Formula, Symmetry, System, Theory, Result
CuInTe2, I-42d, "Cd substituting for Cu, 1 in 8", DFT (PBEsol), computed energy gap between occupied and unoccupied states 0.000 eV
Ac1 H6 Ir1, R-3m, "Ce_{Ac}, substitution level 1/4", hybrid DFT (HSE06), computed energy gap between occupied and unoccupied states 3.654 eV; total magnetization of the cell 1 Bohr magnetons; maximum site-projected spin moment 0.978 Bohr magnetons
Al5 As6 Ga3 Sb2, Cm, "Si_{Sb} (next to 3 Al and 1 Ga), substitution level 1/6", DFT (PBEsol), computed energy gap between occupied and unoccupied states 0.000 eV
Cd4 Hg3 S8 Zn1, Pm, "Hg_{Cd}× (site 3 of 4), 32-atom host supercell", DFT (LDA), computed energy gap between occupied and unoccupied states 0.171 eV
Mo4S2SeTe5, P3m1, "neutral Mo vacancy (site 2 of 4), 36-atom cell", r2SCAN+rVV10, computed energy gap between occupied and unoccupied states 0.000 eV
Pb4 Se3 Te1, Imm2, "Sb_{Pb} (site 2 of 3), substitution level 1/16", WC, computed energy gap between occupied and unoccupied states 0.000 eV
Al5 As4 In1 Sb2, P3m1, -, revM11, computed energy gap between occupied and unoccupied states 4.565 eV
Hg6 S1 Se2 Te3, P1, "I_{Te} (site 1 of 3), substitution level 1/9", hybrid DFT (HSE06), computed energy gap between occupied and unoccupied states 0.000 eV